{"formula": "Nb4N3", "sg": "No. 139", "case": "substitutional Ti on the Nb site (Ti_{Nb}), most favorable crystallographically distinct site", "xc": "RPBE on r²SCAN geometries", "remark": "not checked against measurements", "solution energy (against bulk Ti and bulk Nb) [eV]": -1.12}
{"formula": "initially bare TiN(100), after adding 8.4 Cl per nm²", "case": "one impact of a neutral 25 eV Ar atom, normally incident, aimed 1.36 Å from Cl at height 2.2 Å and 1.01 Å from N at depth 0.3 Å, substrate temperature 0 K, depths relative to the highest substrate atom, negative above it", "xc": "r²SCAN molecular dynamics", "remark": "one trajectory, not a mean", "gain in potential energy (at 41 fs) [eV]": 4.99, "gain in potential energy (at 50.6 fs) [eV]": 9.16, "gain in potential energy (at 56.1 fs) [eV]": 12.79, "gain in potential energy (at 67.5 fs) [eV]": 13.35, "gain in potential energy (at 114.2 fs) [eV]": 12.96, "gain in potential energy (at 153.5 fs) [eV]": 9.76}
{"formula": "a-InGaO (In:Ga = 1:1)", "case": "In atom (bonded to 6 O at 2.03 to 2.60 Å), quenched, defect-free, sample ID 5", "xc": "r²SCAN", "remark": "such values missed their lab check, which had only other elements; a learned potential made the glass", "quadrupole coupling C_Q of ¹¹⁵In [MHz]": 274, "field-gradient asymmetry η": 0.79}
{"formula": "Zn on Ti's site in amorphous Ru50Ti50", "case": "mean over sites", "xc": "PBEsol on r²SCAN geometries", "remark": "not checked against measurements; a learned potential made the glass; only 1 site gave a value; sites were chosen for an easy hop of the host's atom", "binding energy to a neighbouring Ti vacancy (positive if they attract) [eV]": 0.03, "barrier to hop into a neighbouring Ti vacancy [eV]": 0.94}
{"formula": "amorphous In-Ga-Zn oxide (In:Ga:Zn = 3:1:1)", "case": "In atom (bonded to 6 O; 3.45 Å from the defect) at interstitial H (charge -1; as H on metal; nearest metals Ga at 1.8 Å, In at 1.9 Å, Zn at 3.0 Å, In at 3.4 Å and In at 3.4 Å)", "xc": "r²SCAN", "remark": "not checked against measurements; a learned potential made the glass; usually not the lowest form at this charge; without the cell's charged background, about 0.2 eV higher per unit of positive charge; with the core hole its sign may differ", "initial-state In 1s binding-energy shift (relative to its element's mean in the defect-free film) [eV]": -0.59, "initial-state In 1s binding-energy shift (relative to the same atom without the defect) [eV]": 0.04}
{"formula": "α-cristobalite SiO2(101) with a single-silanol density of 4.9 nm⁻²", "case": "reaction Ga-O-H* + Sn(NMe2)4 → Ga-O-Sn(NMe2)3* + HNMe2 (next cycle's ligand exchange; following O-H* + GaMe3 → O-GaMe2* + CH4 and then O-GaMe2* + H2O → O-GaMe(OH)* + CH4 and then O-GaMe(OH)* + H2O → O-Ga(OH)2* + CH4; the grafted Ga is bonded to one O and one OH of the surface), computational cell spanning 1.63 nm^2", "xc": "r²SCAN+rVV10", "remark": "includes a rearrangement of the surface; the starting surface has a lower form", "zero-point correction to the adsorption energy before reaction [eV]": 0.07}
{"formula": "antiferrodistortive SrTiO3", "case": "complex of substitutional Al on the Ti site and substitutional F on the O site (Al_{Ti}–F_{O}), charge +1, spin 1/2, on the O site with 4 Sr and 2 Ti at a mean 2.49 Å, about C1 symmetry, nucleus: Ti with 6 O at 1.85 to 2.18 Å, 2.18 Å from the atom with the most spin", "xc": "r²SCAN on HSE06 geometries", "remark": "some of the distortion may be the host's own", "quadrupole coupling eQVzz/h of ⁴⁷Ti [MHz]": 20.2, "net spin on the atom (in its Voronoi cell) [electrons]": -0.010}
{"formula": "bare SnO2(110) in the rutile structure", "case": "band of the antisymmetric Sn-O stretch of O bonded to Mo and three Sn (mixed with the Sn-O stretch of O bonded to Mo and Sn; the lower in wavenumber of 2 such; one mode per cell) at the reacting site after the step MoO2Cl2 → MoO2Cl* + Cl*, slab model with a cell area of 1.3 nm²", "xc": "r²SCAN+rVV10", "remark": "not checked against measurements; the product may have lower forms", "infrared intensity (per cell, field normal to the surface) [km/mol]": 0.8}
{"formula": "amorphous In-Ga-Zn-O (In:Ga:Zn = 1:3:6)", "case": "O atom (bonded to 1 In, 1 Ga and 1 Zn at 1.81 to 2.13 Å), quenched, defect-free, sample ID 5", "xc": "r²SCAN", "remark": "such values missed their lab check; a learned potential made the glass; the sign means little, as η is near 1", "quadrupole coupling C_Q of ¹⁷O [MHz]": -3.84, "field-gradient asymmetry η": 0.98}
{"formula": "Ir(001)/Pca2_1-Hf0.5Zr0.5O2(001)/Ir(001) junction in short circuit", "case": "8 cation planes in the ordered alloy film, lattice mismatch taken up by straining the fcc iridium, sharp-interface monodomain model, polarization relative to the cubic fluorite parent", "xc": "self-consistent HSE06 on r²SCAN+rVV10 geometries", "remark": "not checked against measurements; the electrode is strained by up to 7.4%; an electrode reconstructed; a hybrid is unreliable in the metal", "out-of-plane electric field in the film (negative if it opposes the polarization) [MV/cm]": 4.9}
{"formula": "SiO2/4H-SiC (polar faces, model 4)", "case": "regular C-C bond with added NH (charge +1; spin moment 1 μB; 0.1 Å into the 4H-SiC from the interface at the Si face (0001) of 4H-SiC; nearest its centre are C at 0.8 Å, N at 0.9 Å and H at 1.3 Å) in a stack", "xc": "PBEsol on HSE06 geometries", "remark": "atoms' shifts narrowly missed their lab check; one small model of the interface; a bond of the stack has broken; the named bond stays whole, and another breaks", "initial-state C 1s binding-energy shift caused by the defect (one atom 0.8 Å from the defect's centre) [eV]": 2.02, "initial-state C 1s binding-energy shift caused by the defect (one atom 1.5 Å from the defect's centre) [eV]": 0.83, "initial-state C 1s binding-energy shift caused by the defect (one atom 2.3 Å from the defect's centre) [eV]": 0.80, "initial-state Si 2p binding-energy shift caused by the defect (one atom 2.6 Å from the defect's centre, the lower in value of 2 sorts there) [eV]": 0.61, "initial-state Si 2p binding-energy shift caused by the defect (one atom 2.6 Å from the defect's centre, the higher in value of 2 sorts there) [eV]": 0.74, "initial-state O 1s binding-energy shift caused by the defect (one atom 2.7 Å from the defect's centre) [eV]": 0.71}
{"formula": "CCCC(C)O adsorbed on η2-CuAl(001) terminated by Al and Cu (axes b < c < a)", "xc": "rev-vdW-DF2", "remark": "this method missed its lab check; the surface itself rearranges", "formation energy (against CH4(g), H2O(g) and H2(g)) [eV]": 8.81}
{"formula": "Al(CH3)2 on the Al/Co-terminated (110) surface of CoAl at an initial CH2CHCH2 coverage of 3.3 nm⁻²", "case": "periodic surface cell of 0.91 square nanometres", "xc": "rev-vdW-DF2", "net Bader charge on the adsorbate [e]": 0.47, "work function change on adsorption [eV]": 0.26, "highest harmonic wavenumber of the adsorbate [cm-1]": 3038}
{"formula": "4H-SiC", "case": "substitutional Rh on the Si site (Rh_{Si}), 4H polytype, charge -2, spin 3/2, on the hexagonal site of Si, about C3v symmetry, nucleus: C with 3 Si at 1.82 Å and 1 Rh at 2.07 Å, 2.07 Å from the atom with the most spin, mean of 3 alike", "xc": "PBEsol on HSE06 geometries", "isotropic ¹³C hyperfine coupling a [MHz]": 2.24, "axial ¹³C hyperfine coupling b (A∥ = a + 2b) [MHz]": 4.39, "net spin on the atom (in its Voronoi cell) [electrons]": 0.201}
{"formula": "heavily oxygen-doped GaSb (F-43m, 1.1×10²¹ dopant atoms/cm³ on 6.25% of the antimony sites)", "case": "periodic array of neutral dopants, at the undoped r2SCAN+rVV10 lattice, a competing form, site symmetry -43m", "xc": "r²SCAN", "remark": "not checked against measurements", "energy relative to the preferred form with site symmetry 3m [eV]": 0.11, "mean nearest-neighbor distance of O [Å]": 2.184, "displacement of O from the lattice site [Å]": 0.00}
{"formula": "wurtzite GaN", "sg": "P63mc", "case": "N on Ga's site, charge -2, spin 1, about C1 symmetry, nucleus: Ga with 4 N at 1.84 to 2.01 Å, 2.79 Å from the atom with the most spin", "xc": "r²SCAN on HSE06 geometries", "remark": "the state is in doubt; the ground state is unsure", "quadrupole coupling eQVzz/h of ⁶⁹Ga [MHz]": -33.1, "net spin on the atom (in its Voronoi cell) [electrons]": 0.002}
{"formula": "CH3CH(CH3)OH* dissociation to CH3CH(CH3)O* and H* on the PhEt-covered Mo(110) surface (1.7 PhEt/nm²)", "case": "1.75 nm² cell, PhEt: ethylbenzene", "xc": "r²SCAN+rVV10//rev-vdW-DF2", "remark": "the same calculation in rev-vdW-DF2 missed its lab check on clean surfaces' barriers; the search may have missed a lower arrangement of the layer; any barrier to entering the layer is left out", "energy of the transition state relative to the gas-phase reactant [eV]": -0.67}
{"formula": "β-Ga2O3", "case": "complex of substitutional Zr on the Ga site and a Ga vacancy defect (Zr_{Ga}–Vac_{Ga}), Ga sites with 4 O ligands, mean bond length 1.84 Å, and 4 O ligands, mean bond length 1.84 Å, net spin moment 1 μB when the charge is -1 and 0 μB when it is -2, metastable geometry at charge -1", "xc": "r²SCAN", "remark": "it has rearranged away from the named sites; one charge is never the lowest (negative U); the host also self-traps holes; from an extrapolated curve; such barriers missed their lab check, and real ones can be far lower", "classical capture barrier from the configuration-coordinate curves (hole capture at charge -2) [eV]": 0.01, "Marcus capture barrier (hole capture at charge -2) [eV]": 0.01}
{"formula": "SiH3N(CH3)2 on Ru/Si-terminated RuSi(110) (CsCl type) with 12.3 O/nm² precoverage", "case": "periodic surface cell of 0.97 square nanometres", "xc": "r²SCAN+rVV10//rev-vdW-DF2", "remark": "the same calculation in rev-vdW-DF2 missed its lab check on clean surfaces; the surface itself rearranges; the layer rearranges into a lower form than its reference; an adsorbed state may be short-lived; it may split as it lands; the search may have missed a lower arrangement of the layer; may include a further rebuilding of the surface; it binds differently on the clean surface", "change in adsorption energy from the clean surface (positive if weaker) [eV]": 1.85}
{"formula": "additional C atom in a-TaC", "case": "in one cell, at the highest saddle of the easiest endless path, with nearby atoms Ta 2.03, Ta 2.04, Ta 2.05, C 2.06, Ta 2.15 Å away, without zero-point energy", "xc": "r²SCAN", "remark": "not checked against measurements; exchange with the host's own atoms wasn't searched, and may be easier; for H in metallic glasses such barriers are mostly above the measured ones; a learned potential made the glass", "activation energy of permeation (per atom, from diamond) [eV]": 2.86, "activation energy of diffusion [eV]": 2.97}
{"formula": "monoclinic ZrO2", "sg": "No. 14", "case": "complex of substitutional Cl on the O site and substitutional Ta on the Zr site (Cl_{O}–Ta_{Zr}), charge +1, spin 1/2, on the O site with 3 Zr at a mean 2.09 Å, about C1 symmetry, nucleus: Zr with 7 O at 2.04 to 2.25 Å, 3.34 Å from the atom with the most spin", "xc": "HSE06", "remark": "not checked against measurements", "quadrupole coupling eQVzz/h of ⁹¹Zr [MHz]": -26.8, "field-gradient asymmetry η": 0.24}
{"formula": "monoclinic HfO2", "case": "complex of substitutional Lu on the Hf site and substitutional W on the Hf site (Lu_{Hf}–W_{Hf}), ground-state structure at each charge state q", "xc": "DD-r²SCAN", "remark": "not checked against measurements", "transition level above valence band (0/-1) [eV]": 4.05, "pressure coefficient of the transition level's height above the valence band (0/-1) [meV/GPa]": 21, "pressure coefficient of the transition level's depth below the conduction band (0/-1) [meV/GPa]": -13}
{"formula": "amorphous In-Ga-Zn-O (In:Ga:Zn = 2:1:3)", "case": "In atom (with a share of the trapped electrons; neighbours O at 2.23, 2.31 and 2.32 Å; nearest metal Zn at 3.07 Å; 4.09 Å from the defect) at interstitial H (charge -1; as a hydroxyl; nearest metals Zn at 2.3 Å, In at 2.5 Å, Zn at 2.6 Å, In at 2.8 Å and In at 2.8 Å)", "xc": "HSE06 ΔSCF on r²SCAN geometries", "remark": "not checked against measurements; a learned potential made the glass; it may ionize in a larger cell; metals trap two of the electrons, and in HSE06 such forms are almost never as stable as charge +1; without the cell's charged background, about 0.2 eV higher per unit of positive charge", "core-level In 3d binding-energy shift (relative to its element's mean in the defect-free film) [eV]": -0.88}
{"formula": "Si(100)-(2×1), with one Cl on each dimer atom", "case": "one impact of a neutral 25 eV Kr atom, incident along the normal, aimed at a point 0.1 Å from the highest Si atom, on a line that passes 0.75 Å from Cl 1.9 Å above the top and 0.10 Å from Si at the top, slab at 0 K", "xc": "PBEsol molecular dynamics", "remark": "not checked against measurements; one trajectory, not a mean", "greatest depth of the Kr (below the host's highest atom, negative above it) [Å]": -0.15, "greatest recoil energy of any of the slab's atoms [eV]": 13.84}
{"formula": "reaction Ir(MeCp)(chd)* → Ir(MeCp)* + chd* on Ir(100)", "case": "chd: 1,3-cyclohexadiene", "xc": "rev-vdW-DF2", "remark": "this method puts whole depositions too far uphill; an adsorbate's ring lies on the surface, and has nearly left its metal", "reaction energy (each species adsorbed separately) [eV]": -1.18}
{"formula": "MoF6 adsorbed on the clean Cu(100) surface", "case": "not dissociated, surface concentration 0.99E14 cm-2", "xc": "r²SCAN+rVV10", "deformation energy of the surface [eV]": 0.08, "deformation energy of the adsorbate [eV]": 1.36, "interaction energy of the deformed adsorbate and surface [eV]": -3.40, "nonlocal dispersion term of the adsorption energy [eV]": -0.33}
{"formula": "a-SiO_x with x = 1.75 (simulation cell: Si40O70)", "case": "reaction Si-O + H2 → Si-H + H-O of one molecule with one Si-O bond, at a typical bond of length 1.63 Å, where the Si under attack has 3 O and 1 Si neighbors and the departing O has 2 Si, at 144° to the bond", "xc": "r²SCAN on r²SCAN+rVV10 geometries", "remark": "not checked against measurements; the glass is a bond-switching model", "energy of the molecule beside the bond before it reacts (relative to the free gas and the empty glass) [eV]": -0.05}
{"formula": "interstitial In in amorphous Zr41Si11N48", "case": "initially placed in the largest voids and relaxed, averaged over sites", "xc": "RPBE on r²SCAN geometries", "remark": "not checked against measurements; a learned potential made the glass; the glass settled further at some sites", "solution energy (against bulk In) [eV]": 1.66}
{"formula": "theta-Al2O3", "case": "complex of substitutional Ga on the Al site and substitutional Mg on the Al site (Ga_{Al}–Mg_{Al}), charge +1, spin 1, on the Al site with 4 O at a mean 1.77 Å and the Al site with 6 O at a mean 1.93 Å, about C1 symmetry, nucleus: O with 3 Al at 1.77 to 1.87 Å, 5.03 Å from the atom with the most spin", "xc": "r²SCAN on HSE06 geometries", "quadrupole coupling eQVzz/h of ¹⁷O [MHz]": 3.17, "net spin on the atom (in its Voronoi cell) [electrons]": 0.076}
{"formula": "a-InZnO (In:Zn = 1:2)", "case": "Zn atom (bonded to 4 O at 1.94 to 2.01 Å) (the lower in coupling of 2 such), quenched, defect-free, sample ID 7", "xc": "r²SCAN", "remark": "such values missed their lab check; a learned potential made the glass", "quadrupole coupling C_Q of ⁶⁷Zn [MHz]": -15.5, "field-gradient asymmetry η": 0.49}
{"formula": "reaction RuO(EtCp)* → RuO* + (EtCp)* on Ru(10-11)", "xc": "harmonic transition-state theory on optB88-vdW//rev-vdW-DF2", "remark": "the same calculation in rev-vdW-DF2 missed its lab check on barriers; DFT didn't follow the whole path", "log10 of the forward rate constant in s⁻¹ (200 °C)": -1.5, "log10 of the forward rate constant in s⁻¹ (300 °C)": 0.8, "log10 of the forward rate constant in s⁻¹ (400 °C)": 2.5, "log10 of the backward rate constant in s⁻¹ (300 °C, per site at unit coverages)": -0.4}
{"formula": "diamond (C)", "case": "complex of substitutional B and substitutional Mg (B_{C}–Mg_{C}), net charge +1, S = 1 spin state, roughly trigonal (C_3v)", "xc": "HSE06", "remark": "such values missed their lab check; not corrected for spin contamination", "zero-field splitting D (spin-spin part only) [MHz]": 2410, "size of the zero-field splitting E (spin-spin part only) [MHz]": 0.00}